DFT results

We ran DD-PBE0 on HSE06 geometries on Hg substituting for Ga in wurtzite gallium nitride (charge 0, spin 1/2, about Cs symmetry, nucleus: Hg with 4 N at 2.17 to 2.32 Å, part of the defect, 2.32 Å from the atom with the most spin) and found that its net spin on the atom (in its Voronoi cell) is 0.079 electrons.
We ran RPBE//r2SCAN+rVV10 on the reaction SiH2(g) → SiH2* (addition to dangling bonds; the Si atom bridges the two sites) at two neighbouring top atoms (bare C and bare C) on otherwise H-terminated diamond (111) surface (0.88 nm² surface cell) (remark: not checked against measurements; a structure isn't fully relaxed; its electronic state is in doubt) and found that its reaction energy (from the separated reactants to the product) is -3.46 eV.
We ran r2SCAN+rVV10 on a single Sb adatom on bare GaAs(110) (remark: not checked against measurements) and found that its adsorption energy from the free atom (negative if bound) is -1.905 eV.
When an O atom (of a hydroxyl; neighbours Ga at 1.96 Å (which has 4 O), In at 2.20 Å (6 O), In at 2.49 Å (6 O); H at 0.982 Å; 0.98 Å from the defect) at interstitial H (charge +1; as a hydroxyl; nearest metals Zn at 2.4 Å, Ga at 2.5 Å, Ga at 2.6 Å, In at 2.8 Å and In at 3.0 Å) in reduced-density amorphous InGaZnO4 (ρ = 4.75 g cm⁻³) (broadening = 1 eV, energy calibrated to expt. ZnO peak) is calculated with LAK with a full core hole on r2SCAN geometries (remark: not checked against measurements; a learned potential made the glass; includes a lasting rearrangement of the glass), the peak cross-section of the O K-edge absorption (the only peak) is 1.56 Mb.